With r2SCAN, we obtain for Cs₂AgBiI₄Br₂ (No. 139) an electron effective mass m* of 0.24 m0. With HSE06, we obtain for the (0001) Ni3Sn-type La₃Al surface (10.7-Å-thick slab) (remark: doubtful: it includes the strain energy of another functional's geometry) an E_surf of 0.84 J m-2. Calculations on MgPb₃S₂Se₂ (No. 160) with PBEsol (remark: without LO-TO splitting) yield a highest optical phonon frequency at Γ of 259 cm-1. Calculations on Ga at the Zn position in CoPtZn₂ (No. 225) (1 out of 16) with MACE-MPA-0 (machine-learned potential) yield an energy of substitution of -0.49 eV. Calculations on PtCoRh4Al6 (Amm2) with PET-OMat-S (machine-learned potential) yield a shear modulus (VRH average) of 70.04 GPa, a polycrystalline Young's modulus (Hill) of 186.5 GPa, a maximum zone-centre vibrational frequency of the computational cell of 377.5 cm-1, an enthalpy of mixing ΔH_mix from the Cmmm end members PtCo₅Al₆ and PtRh₅Al₆ of 7.536 meV atom⁻¹, a ν_VRH of 0.331 and an aggregate compressional wave velocity V_P of 5.706 km s⁻¹. Calculations on the (110) Sr₄AuGa surface (No. 123) (8.2-Å-thick slab) with PBEsol yield an E_surf of 0.52 J m-2. Calculations on a neutral Al vacancy in YCuAl (No. 189) (relative to the pure elements, supercell of 27 atoms) with r2SCAN yield a ΔE_f of 2.19 eV. Calculations on the (100) surface of MgGaAs (C2) (7.4 Å film) with HSE12s yield a calculated min. direct gap of 0.615 eV. Calculations on neutral interstitial H in Sn₂Sb₂Te₅ (No. 164) (relative to the pure elements, supercell of 36 atoms) with HSE06 (remark: doubtful: it includes the strain energy of another functional's geometry) yield a ΔE_f of 1.36 eV. With WC, we obtain for the (001) Pt₈PdAl₂ surface (No. 12) (5.9-Å-thick slab) (remark: doubtful: it includes the strain energy of another functional's geometry) an E_surf of 2.21 J m-2. With PET-OMat-S (machine-learned potential), we obtain for Mo₄BSi (No. 124) a heat of formation of -0.31 eV/atom. Calculations on Au at the Ru position in Ti₂Ru (No. 123) (1 out of 8) with OFR2 yield an average DOS within approximately ±0.4 eV of the Fermi level of 0.884 states/eV per atom. With r2SCAN, we obtain for the (101̄1) Ta₂NbIn₂Se₆ surface (No. 155) (15.2-Å-thick slab) an average DOS within approximately ±0.2 eV of the Fermi level of 0.246 states/eV per atom. With HSE06, we obtain for the (100) facet of NaIO₃ (sodium iodate) (No. 62) (6.4-Å-thick slab) an average nearest-neighbour interatomic distance of 1.911 Å, a height difference between the highest and lowest nuclei in the film of 5.250 Å and a shortest interatomic distance of 1.793 Å. Calculations on La substituting for Nb in 2H-NbS2 (P63/mmc) (1 in 8) with PET-OMat-S (machine-learned potential) (remark: doubtful: it includes the strain energy of another functional's geometry) yield an energy of substitution of 0.92 eV. Calculations on neutral interstitial Li in TeAsI (No. 12) (36-atom supercell) with HSE06+D3(BJ) yield a calculated largest gap near E_F of 0.886 eV and a calculated HOMO-LUMO gap of 0.000 eV.